Simulation summary

Within r2SCAN+D3(BJ), monoclinic NbTe2 (C2/m) is found to have a shortest Nb nearest-neighbor distance of 2.668 Å.